We ran GLLB-SC on rhombohedral BaSrNI (R3m) and found that its calculated energy gap is 3.46 eV.